| crystal | symmetry | case | functional | remark | result | measured |
|---|---|---|---|---|---|---|
| orthorhombic ZnTa₂SO₅ | Amm2, #38 | close pair | hybrid DFT (HSE06) | - | calculated largest E_g near the Fermi energy 2.299 eV; calculated HOMO-LUMO energy gap ΔE_HL 2.299 eV; defect pairing energy (negative when pairing is favourable) -0.873 eV | - |
| KTaO3 | Cmmm | neutral O vacancy (site 2 of 3), 40-atom cell | DFT-LDA | doubtful: the moment doesn't fit the electron count, so bands are partly filled on this k-mesh | calculated largest E_g near the Fermi energy 2.258 eV; calculated HOMO-LUMO energy gap ΔE_HL 0.000 eV | undoped KTaO3 (perovskite): band gap 3.5 eV (indirect) |
| tetragonal ordered Hg₀.₅Zn₀.₅Se | I4̄2d, #122 | - | hybrid DFT (HSE06) | - | calculated largest E_g near the Fermi energy 1.018 eV; calculated HOMO-LUMO energy gap ΔE_HL 1.018 eV | - |
| tetragonal Sr₂CuSi₂O₇ | P4̄2₁m, #113 | La_Sr defect, 1 in 8 | vdW-DF-C09 | - | calculated largest E_g near the Fermi energy 2.292 eV; calculated HOMO-LUMO energy gap ΔE_HL 0.000 eV | - |
| rhombohedral Cd₇Se₆Te | R3m, #160 | - | hybrid DFT (HSE06) | - | calculated largest E_g near the Fermi energy 0.819 eV; calculated HOMO-LUMO energy gap ΔE_HL 0.819 eV | - |
| rhombohedral In₆ReO₁₂ | R3̄, #148 | neutral Cuᵢ defect, 38-atom cell | hybrid DFT (HSE06) | doubtful | calculated largest E_g near the Fermi energy 1.116 eV | - |
| HgZn2SSe2 | P3m1 | neutral Hg-on-Zn antisite (next to 3 S and 1 Se), 24-atom cell | DD-r2SCANH+SOC | - | calculated largest E_g near the Fermi energy 0.992 eV; calculated HOMO-LUMO energy gap ΔE_HL 0.992 eV | - |
| rhombohedral SnB₂TiO₆ | R3̄, #148 | neutral Oᵢ defect, 40-atom cell | DD-r2SCANH | - | calculated largest E_g near the Fermi energy 3.447 eV; calculated HOMO-LUMO energy gap ΔE_HL 3.447 eV | - |
| antifluorite dimagnesium silicide | - | Zr_Mg defect, 3.85% Zr | hybrid DFT (HSE06) | doubtful: the cells may be in different spin or electronic states, so their differences needn't come from the stated change | calculated largest E_g near the Fermi energy 0.777 eV | undoped Mg2Si (antifluorite, Fm-3m): band gap 0.77 eV (0 K) |
| tetragonal ordered YSc₂.₅In₀.₅N₄ | P4/mmm, #123 | - | hybrid DFT (HSE06) | - | calculated largest E_g near the Fermi energy 1.191 eV; calculated HOMO-LUMO energy gap ΔE_HL 1.191 eV | - |
| tetragonal La₂NbO₅ | I4/m, #87 | - | hybrid DFT (HSE06) | - | calculated largest E_g near the Fermi energy 2.626 eV; calculated HOMO-LUMO energy gap ΔE_HL 2.626 eV | - |
| K4H3F | I4/mmm | neutral F vacancy, 32-atom cell | RS-DDH | - | calculated largest E_g near the Fermi energy 3.046 eV; calculated HOMO-LUMO energy gap ΔE_HL 2.580 eV; total magnetic moment per cell 1 Bohr magnetons; largest local spin magnetic moment μ_spin 0.014 Bohr magnetons | - |